DFT results

| crystal | system | theory | remark | thermodynamically stable charge state with EF at the valence band maximum of amorphous InGaZnO4 [e] | stable charge state with the Fermi level at the conduction band minimum of a-InGaZnO4 [e] |
|---|---|---|---|---|---|
| nitrogen on the oxygen site near the interface of a-Al2O3 on a-InGaZnO4 | 0.6 Å into the amorphous InGaZnO4 from interface 2, at a site bonded to 1 Al + 1 Ga + 1 In | r2SCAN | one site in one model; shallow levels aren't counted; includes a wider rearrangement of the stack; a more oxidized form may be more stable; its depth differs with its charge | 5 | 0.00 |
| nitrogen on the oxygen site near the interface of a-SiO2 on a-InGaZnO4 | 1.3 Å into the amorphous SiO2 from interface 1 | HSE06 | one site in one model; shallow levels aren't counted | 1 | -1 |